DFT results

[LDA+U] tetragonal VGeO4 in I4_1md, (110)-oriented surface, t_film = 4.4 Å (remark: doubtful: it includes the strain energy of another functional's geometry): surface energy = 1.6 J m⁻²